First-principles data

Calculations on free-standing 2H-WSe<sub>2</sub> monolayer with H at the Se site with r²SCAN+rVV10 + SOC (remark: such values missed their lab check) yield a charge-state transition level (+/0) referenced to the VBM of 0.16 eV, a charge-state transition level (+/0) under the CBM of 1.25 eV, an absolute (+1/0) transition level (vacuum level = 0) of -4.93 eV, a charge-state transition level (0/-) referenced to the VBM of 1.14 eV, a charge-state transition level (0/-) under the CBM of 0.27 eV and an absolute (0/-1) transition level (vacuum level = 0) of -3.95 eV.

With dielectric-dependent range-separated hybrid r²SCAN, we obtain for magnesium atom replacing tin in a free-standing 1T-SnSe<sub>2</sub> monolayer (remark: one charge is never the lowest in HSE06 (negative U); such values missed their lab check) a charge-state transition level (2+/+) referenced to the VBM of 0.56 eV, a charge-state transition level (2+/+) under the CBM of 1.81 eV, an absolute (+2/+1) transition level (vacuum level = 0) of -6.49 eV, a charge-state transition level (+/0) referenced to the VBM of 0.55 eV, a charge-state transition level (+/0) under the CBM of 1.81 eV and an absolute (+1/0) transition level (vacuum level = 0) of -6.49 eV.

Calculations on a Zr atom occupying a Hf lattice site neighboring a missing O atom in monoclinic HfO<sub>2</sub> (O site with Hf coordination number 3 and average bond distance 2.08 Å, supercell moment 0 μB for charge +2, 1 μB for charge +1) with DFT (r2SCAN) (remark: this method missed its lab check) yield a charge-state transition level (2+/+) referenced to the VBM of 2.78 eV and a charge-state transition level (2+/+) under the CBM of 1.81 eV.

With DD-r²SCAN, we obtain for a Si atom occupying a Zn lattice site neighboring a missing Zn atom in zincite (ZnO) (lowest-energy configuration for each charge state) (remark: its two charges lie on unlike sites or axes; not checked against measurements) a charge-state transition level (2+/+) referenced to the VBM of 0.53 eV, a linear pressure coefficient of ε(+2/+1) − E<sub>VBM</sub> of -25 meV/GPa and a d[E<sub>C</sub> − ε(+2/+1)]/dP of 40 meV/GPa.

With DD-RSH-CAM, we obtain for Nb on Ti's site in tetragonal BaTiO3 (P4mm) (remark: the perfect host is probably unstable at 0 K; less sure for a partly filled d or f shell; this method missed its lab check) a charge-state transition level (+/0) referenced to the VBM of 3.63 eV and a charge-state transition level (+/0) under the CBM of 0.73 eV.

With r²SCAN+rVV10 with HSE06 band edges + a hydrogenic model with r²SCAN's band mass, we obtain for a Bi atom occupying a Te lattice site in α-GeTe (R3m, rhombohedral) (remark: spin-orbit coupling matters here, and is left out; this method missed its lab check) a charge-state transition level (0/-) referenced to the VBM of 0.00 eV and a charge-state transition level (0/-) under the CBM of 0.72 eV.

Calculations on a Nb atom occupying a Si lattice site in low quartz (SiO<sub>2</sub>) with hybrid DFT (HSE06) (remark: less sure for a partly filled d or f shell; the host's gap may be too narrow; this method missed its lab check) yield a charge-state transition level (+/0) referenced to the VBM of 4.72 eV and a charge-state transition level (+/0) under the CBM of 3.11 eV.

With DFT (r2SCAN), we obtain for an interstitial Ru atom in Si-rich hydrogenated amorphous silicon nitride (a-SiN:H) containing 13 at.% H (averaged over the lowest-energy site in each cell) (remark: not checked against measurements; the glass is a bond-switching model) a charge-state transition level (2+/+) referenced to the VBM of 0.05 eV, a charge-state transition level (+/0) referenced to the VBM of 0.25 eV and a charge-state transition level (0/-) referenced to the VBM of 2.31 eV.

With r²SCAN with HSE06 band edges, we obtain for a Pt atom occupying a Mg lattice site in rock salt MgO (remark: spin-orbit coupling matters here, and is left out; less sure for a partly filled d or f shell; the host's gap may be too narrow) a charge-state transition level (-/2-) referenced to the VBM of 5.51 eV and a charge-state transition level (-/2-) under the CBM of 1.03 eV.

With r²SCAN with HSE06 band edges, we obtain for a Cu atom occupying a Ga lattice site in corundum-type Ga<sub>2</sub>O<sub>3</sub> (remark: less sure for a partly filled d or f shell; a charge may not be stable; the host's gap may be too narrow; this method missed its lab check) a charge-state transition level (-/2-) referenced to the VBM of 4.48 eV and a charge-state transition level (-/2-) under the CBM of 0.16 eV.

With hybrid DFT (HSE06), we obtain for C on Mg's site in MgAl2O4 spinel (Fd-3m) (remark: the host's gap may be too narrow) a charge-state transition level (2+/0) referenced to the VBM of 4.60 eV, a charge-state transition level (2+/0) under the CBM of 2.58 eV, a charge-state transition level (0/-) referenced to the VBM of 5.29 eV, a charge-state transition level (0/-) under the CBM of 1.89 eV, a charge-state transition level (-/2-) referenced to the VBM of 5.67 eV and a charge-state transition level (-/2-) under the CBM of 1.51 eV.

With DD-r²SCAN, we obtain for interstitial Cu in diamond cubic Si (Fd-3m) (in its lowest form at each charge) a charge-state transition level (+/0) referenced to the VBM of 0.93 eV, a linear pressure coefficient of ε(+1/0) − E<sub>VBM</sub> of -8 meV/GPa and a d[E<sub>C</sub> − ε(+1/0)]/dP of -9 meV/GPa. In the lab, Si (Fd-3m) shows a defect level below the conduction band of 0.15 eV (for Cu, donor, interstitial Cu).

Calculations on a B atom occupying a C lattice site in 4H-SiC (at the 2a Wyckoff position with 4 Si nearest neighbours, average distance 1.89 Å) with hybrid DFT (HSE06) (remark: a charge may not be stable; the host's gap may be too narrow; not checked against measurements) yield a charge-state transition level (+/0) referenced to the VBM of 0.15 eV, a charge-state transition level (+/0) under the CBM of 2.99 eV, a charge-state transition level (0/-) referenced to the VBM of 0.60 eV and a charge-state transition level (0/-) under the CBM of 2.54 eV. In experiments on SiC (4H, P63mc), the defect level above the valence band is 0.35 eV (for B, acceptor, shallow level).

With hybrid DFT (HSE06), we obtain for a C atom occupying an Al lattice site neighboring a C atom occupying an Al lattice site in corundum (Al<sub>2</sub>O<sub>3</sub>) (lowest-energy configuration for each charge state) (remark: not checked against measurements) a charge-state transition level (3+/2+) referenced to the VBM of 0.29 eV, a linear pressure coefficient of ε(+3/+2) − E<sub>VBM</sub> of -15 meV/GPa and a d[E<sub>C</sub> − ε(+3/+2)]/dP of 66 meV/GPa.

With rev-vdW-DF2, we obtain for interstitial vanadium inside the layer in free-standing monolayer 2H-WS2 (remark: the same atoms are lower as another defect; such values missed their lab check) a charge-state transition level (+/0) referenced to the VBM of 0.07 eV, a charge-state transition level (+/0) under the CBM of 1.79 eV, an absolute (+1/0) transition level (vacuum level = 0) of -5.86 eV, a charge-state transition level (0/-) referenced to the VBM of 1.06 eV, a charge-state transition level (0/-) under the CBM of 0.81 eV and an absolute (0/-1) transition level (vacuum level = 0) of -4.87 eV.

Calculations on interstitial vanadium inside the layer in free-standing monolayer 2H-MoTe2 with rev-vdW-DF2 (remark: such values missed their lab check) yield a charge-state transition level (+/0) referenced to the VBM of 0.58 eV, a charge-state transition level (+/0) under the CBM of 0.53 eV and an absolute (+1/0) transition level (vacuum level = 0) of -4.50 eV.

With hybrid DFT (HSE06), we obtain for Ti on Zr's site in monoclinic ZrO2 (P21/c) (remark: less sure for a partly filled d or f shell; the host's gap may be too narrow; this method missed its lab check) a charge-state transition level (0/-) referenced to the VBM of 3.75 eV and a charge-state transition level (0/-) under the CBM of 1.51 eV.

Calculations on a W atom occupying an Y lattice site in YAG (Y<sub>3</sub>Al<sub>5</sub>O<sub>12</sub>) (Ia-3d, cubic) with hybrid DFT (HSE06) (remark: spin-orbit coupling matters here, and is left out; less sure for a partly filled d or f shell; the carriers may be the host's own; a charge may not be stable; the host's gap may be too narrow) yield a charge-state transition level (0/-) referenced to the VBM of 5.94 eV and a charge-state transition level (0/-) under the CBM of 0.35 eV.

Calculations on a N atom occupying a F lattice site in rhombohedral YOF with hybrid DFT (HSE06) (remark: the host's gap may be too narrow) yield a charge-state transition level (-/2-) referenced to the VBM of 3.21 eV and a charge-state transition level (-/2-) under the CBM of 3.42 eV.

Calculations on a Sn atom occupying a Ta lattice site in ferroelectric LiTaO<sub>3</sub> (R3c, rhombohedral) with DD-RSH-CAM (remark: the carriers may be the host's own; a charge may not be stable; this method missed its lab check) yield a charge-state transition level (3+/0) referenced to the VBM of 1.87 eV and a charge-state transition level (3+/0) under the CBM of 4.75 eV.

Calculations on N at an interstitial site in bixbyite In<sub>2</sub>O<sub>3</sub> (Ia-3, cubic) with DD-RSH-CAM (remark: a lower state may be missing; the host's gap may be too wide; this method missed its lab check) yield a charge-state transition level (3+/2+) referenced to the VBM of 1.73 eV and a charge-state transition level (3+/2+) under the CBM of 1.94 eV.

Calculations on Ta at an interstitial site in α-Si<sub>3</sub>N<sub>4</sub> with r²SCAN with HSE06 band edges (remark: a lower state may be missing; spin-orbit coupling matters here, and is left out; less sure for a partly filled d or f shell; the host's gap may be too narrow) yield a charge-state transition level (2+/+) referenced to the VBM of 2.79 eV, a charge-state transition level (2+/+) under the CBM of 3.35 eV, a charge-state transition level (+/-) referenced to the VBM of 4.71 eV, a charge-state transition level (+/-) under the CBM of 1.42 eV, a charge-state transition level (-/2-) referenced to the VBM of 5.15 eV and a charge-state transition level (-/2-) under the CBM of 0.98 eV.

Calculations on an extra Ru atom in OSG (SiCOH) with a methyl group on every Si (averaged over the lowest-energy site in each cell) with PBEsol on r²SCAN geometries (remark: not checked against measurements; the glass is a bond-switching model; this method may prefer other sites) yield a charge-state transition level (2+/+) referenced to the VBM of 0.77 eV and a charge-state transition level (+/0) referenced to the VBM of 1.38 eV.

Calculations on a H atom occupying a S lattice site in wurtzite CdS with DD-RSH-CAM (remark: this method missed its lab check) yield a charge-state transition level (+/-) referenced to the VBM of 2.65 eV and a charge-state transition level (+/-) under the CBM of 0.16 eV.